Calculated properties

We ran r2SCAN+rVV10 shifted to the HSE06 gap on AlAgSiTe4 (I-4) and found that its n(E ⊥ c) at 589 nm is 3.30 and its refractive index at 589 nm for light polarized along c is 3.31.
We ran r2SCAN+U shifted to the HSE06 gap on KCrC2O6 (R-3) and found that its n(E ⊥ c) at 589 nm is 1.82 and its refractive index at 589 nm for light polarized along c is 1.57.